## MgAgCl3 (P2_1/m)
AK13 results
remark: doubtful
hole effective mass (harmonic mean over directions): 3.601 m_e

## Zr2Ti3Ge4 (P2_1/c), at 2 GPa
r²SCAN results
atomic volume: 16.8 A^3/atom

## Fe2Pd3Ni (C2/m)
MACE-MPA-0 (machine-learned potential) results
B0: 168 GPa

## CoPd2Zn (P4mm)
r²SCAN results
net magnetic moment μ: 0.48 Bohr magnetons per atom

## PNO2F6 (C2/m), at 0.5 GPa
G0W0+BSE results
lowest direct exciton binding energy: 3.192 eV
energy of the first bright exciton: 7.588 eV
real part of the complex refractive index at 589 nm with excitonic effects: 1.378

## CuFeBi (P4/nmm), -0.8% [001] uniaxial strain
vdW-DF-C09 results
net magnetic moment μ: 0.80 Bohr magnetons per atom

## Mo4AuGeC2 (P-6m2)
LDA results
enthalpy of formation: -0.08 eV/atom

## YbNi2Ge2 (I4/mmm), +3% [001] uniaxial strain
r²SCAN results
remark: doubtful: two programs disagree under PBEsol
density of electronic states g(E) within roughly 0.2 eV on either side of the Fermi level: 0.615 states/eV per atom
ΔE vs. the undeformed cell: 4.849 meV/atom